First-principles data

## bare W(110), methoxo(methyl)bis(methylcyclopentadienyl)hafnium adsorbed, 1.13 nm² cell
optB88-vdW//r2SCAN+rVV10 results
remark: not checked against measurements; crowded by its periodic images; the adsorbed molecule has a nearly broken bond
molecular ΔE_ads (negative for binding): -2.43 eV